Computed values

formula	space group	method	remark	ΔHf [eV per atom]
Sr₂CoZnO₂Se₂	P3m1	GGA-PBEsol	not the ground state	-1.63
K₂MgGeSeS₃	Cm	r²SCAN	-	-1.22
BeAl2Te4	I-4	WC	doubtful: it includes the strain energy of another functional's geometry	-0.38
Cs2Ag2ZrS3Se	P1	AM05	-	-1.01
Sn2GePb5	R3m	PET-OMat-S (machine-learned potential)	-	0.24
Ti₂SSeTe₂	P3m1	LDA	-	-1.02
VSTe	P6̄m2	r2SCAN+D3(BJ)	-	-0.68
CsAuZnTe₂	Cmme	PET-OMAD-S (machine-learned potential)	-	-0.53
Zr₅TiO₆	P6̄	HSE	-	-2.75
TiNbSi2	Immm	HSE	doubtful: it includes the strain energy of another functional's geometry	-0.52
MnCo₂Pd	P4mm	r²SCAN	doubtful: it relaxed to a cell whose proportions differ from the given one's by over 8%	-0.13
V2H	I41/amd	GGA-PBEsol	-	-0.20
TaAu₃	P4/nmm	r²SCAN	-	-0.02
Pb₇Se₂Te₅	C2/m	r²SCAN	doubtful: it includes the strain energy of another functional's geometry	-0.53
Cu₂ZnGeSe₃Te	Cm	HSE	-	-0.43
MgScCu₂Ga₂	P3̄m1	BEEF-vdW	-	-0.35